InBi in P4/nmm, tetragonal, P replacing Bi, 25% P doping; GGA-PBEsol; unit-cell parameter a: 4.770 Å; lattice parameter c: 4.887 Å; avg. dopant–NN distance (4 neighbors): 2.744 Å; change in average atomic volume: -4.752 %
Cs3CdCl5 in I4/mcm, tetragonal, Li replacing Cd, site fraction 1/4; r²SCAN; unit-cell parameter a: 9.217 Å; lattice parameter c: 15.11 Å; avg. dopant–NN distance (4 neighbors): 2.366 Å; change in average atomic volume: -1.381 %